N12-SX gives Rb2ZnCl4 (I4/mmm) a theoretical bandgap of 4.67 eV.